formula & space group & system & theory & remark & result & lab value \\
\hline
Ba2HfNbO6 & #225 & - & DFT-r2SCAN & the magnetic order is undecided & largest atomic moment 0.18 μB; magnetisation 0.00 T; size of the spin polarisation at Fermi level 0.00 %; lead of parallel spins over the best other order -4 meV per magnetic atom & - \\
Ag3Ge2Si3P6 & I-43m & temperature: 900, bands: hse06, carriers: holes, doping: 19 & r²SCAN's bands fitted to HSE06's (with spin-orbit coupling) & - & band gap of the bands used, in HSE06 with spin-orbit coupling 0.86 eV & - \\
AlSi3O3N3 & #38 & - & DFT-r2SCAN & - & volume 10.7 Å³/atom & - \\
TlCuCd2Sb2Se4S2 & #82 & - & DFT-HSE06 & - & calculated least direct gap 1.98 eV & - \\
Tl2PbTeCl2 & #139 & - & r²SCAN+rVV10 & - & volume 33.0 Å³/atom & - \\
Sc7Se3S5 & #160 & - & revTPSS & - & magnetic moment 0.00 μB/atom & - \\
AlV6S12 & #44 & - & DFT-r2SCAN & - & volume 18.2 Å³/atom & - \\
CsPt10As3 & #38 & - & DFT-r2SCAN & - & bulk modulus 96 GPa & - \\
MgPtO3 & #148 & temperature: 300 & Boltzmann equation in r²SCAN & - & mean lattice thermal conductivity at 300 K by the Boltzmann equation in r2SCAN 21.06 W/(m K); lattice thermal conductivity in r2SCAN at 300 K in the worst direction 13.7 W/(m K); ratio of the best direction's lattice thermal conductivity to the worst's at 300 K by the Boltzmann equation in r2SCAN 1.80; mean width of the phonons, as a share of their frequency, at 300 K by the Boltzmann equation in r2SCAN 0.84 %; share of the lattice thermal conductivity that is tunnelling between modes at 300 K by the Boltzmann equation in r2SCAN 0.98 % & - \\
Mg4MnO5 & #166 & - & r²SCAN+U & without scattering by spins & lattice thermal conductivity along a at 300 K by the Boltzmann equation in r2SCAN+U 16.76 W/(m K); lattice thermal conductivity along b at 300 K by the Boltzmann equation in r2SCAN+U 16.76 W/(m K); lattice thermal conductivity along c at 300 K by the Boltzmann equation in r2SCAN+U 9.02 W/(m K); lattice thermal conductivity in its best direction at 300 K by the Boltzmann equation in r2SCAN+U 16.76 W/(m K); mean lattice thermal conductivity with one isotope of each element at 300 K by the Boltzmann equation in r2SCAN+U 14.94 W/(m K) & - \\
ScOsSi3 & #65 & - & revTPSS & - & magnetic moment 0.00 μB/atom & - \\
Al2Si2O7 & #2 & - & DFT-r2SCAN & - & density 3.22 g/cm³; energy above competing phases 36 meV/atom; cohesive energy 6.43 eV/atom & Al2Si2O7 (metakaolinite): density = 2.6 g/cm³ (298 K) \\
ZnBe2Te3 & #119 & - & DD-r²SCANH with spin-orbit coupling & - & calculated band gap 2.72 eV & - \\
In4S5 & #166 & - & DFT-r2SCAN & - & volume 22.8 Å³/atom & - \\
CsGa2Al2Sb3Te2 & #115 & - & MPB, on r²SCAN+rVV10 with the gap of HSE06 & - & shortest wavelength at which a waveguide's dispersion is anomalous 1049 nm & - \\
ScHfPt6 & Fm-3m & - & DFT-r2SCAN & - & formation energy -1.16 eV/atom & - \\